When ScZrPSe (R3m) is calculated with r2SCAN, the lattice constant a is 3.723 Å and the lattice constant c is 19.70 Å.